Calculated properties

With RPBE, we obtain for the (100) facet of zirconium copper silicide ZrCuSi2 (P4/nmm) (7.4 Å thick layer) a D(E) averaged from about 0.2 eV below to about 0.2 eV above EF of 0.543 states/eV per atom.
Calculations on a neutral vacant palladium site (8-fold site) in LaPd5 intermetallic (P6/mmm) (36 atoms per supercell) with DFT (PBEsol) yield a mean outward relaxation of the nearest neighbours around the defect of -0.092 Å and a maximum displacement of a host atom from its unrelaxed position of 0.144 Å.
With hybrid DFT (HSE06), we obtain for the (010) facet of brookite O2Ti (9.2 Å thick layer) a calculated energy band gap of 4.18 eV. In experiments on bulk O2Ti (brookite, Pbca), the band gap is 3.2 eV.
Calculations on a (001) film of gallium nitride GaN (thickness of about 8 Å, with substitution of the outermost Ga by Ti) with DFT (PBEsol) yield a WF of 2.39 eV.
With DFT (r2SCAN), we obtain for an iron-for-manganese substitution (site 1 of 3) in manganese copper aluminum carbide Mn6CuAlC2 (P4/mmm) (1 in every 24 substituted) a D(E) averaged from about 0.4 eV below to about 0.4 eV above EF of 0.582 states/eV per atom, a near-EF spin polarization of -24.14 %, a total spin magnetic moment of the cell of 60.08 μ_B and a maximum local spin moment of 2.703 μ_B.
With DFT (PBE), we obtain for the (001) surface of CoFe (P2/c) (8.0 Å film) a magnetic moment per atom of 2.24 μB/atom.
Calculations on the (11-20) surface of GaAlN2 (P3m1) (7.9 Å film) with DFT (PBEsol) yield an avg. NN distance rNN of 1.862 Å, a distance between the top and bottom atomic planes of the slab of 6.407 Å and a shortest nearest-neighbor distance of 1.797 Å.
With DFT (PBEsol), we obtain for the (11-20) facet of PtSeTe (P3m1) (3.9 Å thick layer) an electron affinity χ of 4.15 eV.